YRu2P2 (P4/nmm)
functional: PET-OMat-S (machine-learned potential)
bulk modulus B0: 169 GPa

rhombohedral Au2BaSi (R3m)
functional: MACE-MPA-0 (machine-learned potential)
bulk modulus B0: 59 GPa

tetragonal AgAuEr (I4mm)
functional: MACE-MPA-0 (machine-learned potential)
bulk modulus B0: 90 GPa

monoclinic Mo3Re2V2 (C2/m)
functional: PET-MAD-S 1.6 (machine-learned potential)
bulk modulus B0: 200 GPa

hexagonal PtCo6Rh (P-6m2)
functional: r2SCAN meta-GGA
bulk modulus B0: 229 GPa

antifluorite potassium monoxide
functional: AM05
bulk modulus B0: 29 GPa

tetragonal Al3CoMn2 (P4/mmm)
functional: PET-OMat-S (machine-learned potential)
bulk modulus B0: 150 GPa

cubic PdFe4Hf (F-43m)
functional: HSE06 hybrid DFT
bulk modulus B0: 140 GPa

triclinic CsPH (P1)
functional: DFT (PBEsol)
bulk modulus B0: 10 GPa

Cd2Sn2HgTe5 (P-1), P-1 order with 56% unlike pairs
functional: PET-OMAD-S (machine-learned potential)
bulk modulus B0: 50 GPa

L12 TaCo3 (Pm-3m)
functional: DFT (PBEsol)
bulk modulus B0: 274 GPa

triclinic Nb2Ta2SiP7 (P1)
functional: PET-OMat-S (machine-learned potential)
bulk modulus B0: 134 GPa

rhombohedral Y2AsSb (R-3m)
functional: SevenNet-l3i5 (machine-learned potential)
bulk modulus B0: 68 GPa

Pb3AsClBr2 (P4/mmm)
functional: DFT (PBEsol)
remark: doubtful: differences from other cells or methods may come from unequal k-meshes, smearings or other settings
bulk modulus B0: 40 GPa

InGaTe2 (P3m1)
functional: HSE06+D3
bulk modulus B0: 3 GPa

rhombohedral Cu3Ag2Co2 (R3m)
functional: PET-OMat-S (machine-learned potential)
bulk modulus B0: 132 GPa

hexagonal xenon (P6_3/mmc)
functional: HSE06+D3
bulk modulus B0: 2 GPa
expt.: bulk modulus 4.3 GPa (hcp, high-pressure phase)

hexagonal palladium(II) selenide (P6_3/mmc)
functional: DFT-LDA
bulk modulus B0: 138 GPa

tetragonal HgPdLa2Sb2O2 (P-4m2)
functional: MACE-MPA-0 (machine-learned potential)
bulk modulus B0: 74 GPa

tetragonal Al2Co3Nb (P4/mmm)
functional: DFT (PBEsol)
bulk modulus B0: 206 GPa

tetragonal silver gallium diselenide (P4_2/m), on the lattice of AgAlSe2
functional: DFT (PBEsol)
bulk modulus B0: 12 GPa
expt.: unstrained AgGaSe2 (chalcopyrite, I-42d): bulk modulus 54.8 GPa

orthorhombic Al3Zn3Zr2 (Pmmm)
functional: PET-MAD-S 1.6 (machine-learned potential)
bulk modulus B0: 101 GPa

tetragonal AlInRh2Fe2Ti2 (P-4m2)
functional: HSE06 hybrid DFT
bulk modulus B0: 204 GPa

tetragonal lithium orthothiostannate (I-42m)
functional: PET-OMAD-S (machine-learned potential)
bulk modulus B0: 21 GPa

tetragonal Fe2SrSe4 (I4/m)
functional: SevenNet-0 (machine-learned potential)
bulk modulus B0: 16 GPa

monoclinic PtCo3Ge4 (C2/m)
functional: DFT (PBEsol)
bulk modulus B0: 166 GPa

Pd2AuIn (P4/mmm)
functional: DFT (PBEsol)
bulk modulus B0: 167 GPa

Cr4AlN3 (P63/mmc)
functional: MACE-MPA-0 (machine-learned potential)
bulk modulus B0: 153 GPa

cubic AuNi4Hf (F-43m)
functional: SevenNet-l3i5 (machine-learned potential)
bulk modulus B0: 215 GPa

trigonal ZnLiNaS2 (P3m1)
functional: r2SCAN meta-GGA
bulk modulus B0: 45 GPa

rhombohedral ZnMg4Te5 (R3m)
functional: DFT (PBEsol)
bulk modulus B0: 39 GPa

tetragonal SnMo6Si (P4/mmm)
functional: PET-OMAD-S (machine-learned potential)
bulk modulus B0: 223 GPa